Calculated properties

[diffusion Monte Carlo on cohesion (with LDA's fixed nodes, against r²SCAN+rVV10)] monoclinic Ba6Si2OS (P21/c): ΔE_coh (DMC − DFT) = -0.46 eV atom⁻¹